DFT results

1. ZrSn<sub>2</sub>Se<sub>6</sub>, substitutional Sb impurity at the Se site in a sheet, substitution level 1/24: DFT-r2SCAN (remark: doubtful) electron work function 5.49 eV
2. cubic Rh<sub>3</sub>Ni (space group Pm-3m), (111) surface plane, t<sub>film</sub> = 6.4 Å: DFT (LDA) (remark: doubtful) electron work function 5.33 eV